Calculated properties

| formula | space group | functional | result |
|---|---|---|---|
| rhombohedral As4Ga4SZn | R3m | HSE06 | theoretical Eg^dir 1.43 eV; theoretical band-gap energy (incl. SOC) 1.31 eV; theoretical Eg^dir (with SOC) 1.31 eV |
| orthorhombic B2FeNb2 | Immm | r²SCAN | Vzz at the Nb nucleus -2.24 ×10²¹ V/m²; η of the EFG at Nb 0.92; Nb NQCC (absolute value) 17.3 MHz; highest-frequency Nb NQR line 2.68 MHz; Vzz at the Fe nucleus -4.19 ×10²¹ V/m²; η of the EFG at Fe 0.68 |